When Ni$_{4}$PdPt$_{5}$ (Pmmm) is calculated with r²SCAN, the main component V$_{zz}$ of the EFG tensor at Pd is -0.83 ×10²¹ V/m², the palladium electric field gradient (EFG) asymmetry parameter is 0.57, the Pd quadrupolar coupling constant C$_{Q}$ (absolute value) is 13.2 MHz and the frequency of the uppermost Pd NQR line is 3.75 MHz.
When ScZrCu$_{2}$ (Cmcm) is calculated with r²SCAN, the magnetic moment on the zirconium atom is 0.23 μB.
We ran r²SCAN+rVV10 on K3Ta2S11 (C2/c) and found that its hole effective mass at 3 degrees from the crystallographic c direction is 14 m_e, its m$_{h}$* (∥ b) is 29 m_e and its effective mass of holes at 3° to the bc-plane normal is 40 m_e.
When Nb$_{2}$Se (P4/nmm) is calculated with r²SCAN+rVV10, the mean atoms-in-molecules (AIM) basin volume for Nb is 16.6 Å³ and the mean atoms-in-molecules (AIM) basin volume for Se is 23.9 Å³.
We ran r²SCAN on NiRu$_{3}$P$_{8}$ (P2/m) and found that its compression modulus is 183 GPa.
We ran r²SCAN + spin-orbit coupling on LaI$_{2}$F (R3m) and found that its valence-band spin splitting is 0.00 meV and its conduction band spin-splitting energy is 0.00 meV.
We ran r²SCAN on Ca$_{2}$InSbO$_{6}$ (C2/m) and found that its In quadrupolar coupling constant C$_{Q}$ (absolute value) is 50.7 MHz, its frequency of the uppermost In NQR line is 7.75 MHz, its main component V$_{zz}$ of the EFG tensor at Sb is -1.10 ×10²¹ V/m², its antimony electric field gradient (EFG) asymmetry parameter is 0.72, its Sb quadrupolar coupling constant C$_{Q}$ (absolute value) is 14.5 MHz and its frequency of the uppermost Sb NQR line is 4.02 MHz.
We ran r²SCAN on Yb$_{2}$InGe$_{2}$ (P4/mbm) and found that its formation energy is -0.7 eV atom⁻¹.
When strontium orthovanadate (R-3m) is calculated with r²SCAN, the electron effective mass is 2.60 m_e.
When Y$_{2}$Rh$_{6}$P (Fm-3m) is calculated with r²SCAN, the R(450 nm) is 48 %, the R(550 nm) is 61 %, the R(633 nm) is 57 % and the R(650 nm) is 56 %.
We ran r²SCAN+rVV10 on KTl2OsBr8 (P2/m) and found that its net magnetization is 0.0 μ_B/atom.
We ran r²SCAN on La$_{6}$RhIr (P-31c) and found that its ε$_{2}$ at 3 eV excluding the intraband (Drude) term is 8.9 and its ε$_{2}$ at 5 eV excluding the intraband (Drude) term is 5.8.
We ran r²SCAN + spin-orbit coupling on orthorhombic SrTeS3 (Pna21) and found that its valence-band spin splitting is 13 meV, its valence-band spin-splitting coefficient α is 0.34 eV Å, its conduction band spin-splitting energy is 21 meV and its SOC-induced spin-splitting parameter α (conduction band) is 0.56 eV Å.
We ran r²SCAN on La$_{2}$Cr$_{3}$Si$_{4}$ (P2$_{1}$/c) and found that its net magnetization is 0.0 μ_B/atom.
When KCrP$_{2}$Se$_{2}$S$_{5}$ (C2) is calculated with r²SCAN+rVV10 shifted to the HSE06 gap, the n(589 nm) nearly ⊥ ab is 2.42, the index of refraction along b at a wavelength of 589 nm is 2.59 and the refractive index at 589 nm for light polarized at 5° to a is 2.64.
When Ca$_{3}$Au$_{3}$Zn$_{2}$ (Cmcm) is calculated with r²SCAN, the fraction of daylight transmitted by a 10-nm-thick film is 34 %, the hyperbolic window width is 0.00 eV and the mean imaginary part of the interband dielectric function from 800 to 2500 nm is 42.